DFT results

We ran HSE06 on substitutional gallium (Ga_Hf) near the interface in an amorphous HfO2-on-InGa3Zn2O8 stack, both layers amorphous (0.8 Å into the amorphous HfO2 from interface 2, at a site bonded to 6 O) (remark: one site in one model; a metastable level; this method missed its lab check) and found that its thermodynamic charge-state transition energy (0/-1) measured from the valence band top of amorphous InGa3Zn2O8 is 0.75 eV, its (0/-1) charge transition level below the CBM of amorphous InGa3Zn2O8 is 2.11 eV, its thermodynamic charge-state transition energy (0/-1) measured from the valence band top of amorphous HfO2 is 0.68 eV and its (0/-1) charge transition level below the CBM of amorphous HfO2 is 4.87 eV.
When substitutional carbon (C_O) near the interface in an amorphous Al2O3-on-InGa3Zn2O8 stack, both layers amorphous (1.0 Å into the amorphous InGa3Zn2O8 from interface 1) is calculated with r2SCAN (remark: one site in one model; one charge is only metastable; the glass itself may hold the carrier; the same calculation in HSE06 missed its lab check), the thermodynamic charge-state transition energy (-1/-2) measured from the valence band top of amorphous InGa3Zn2O8 is 1.96 eV.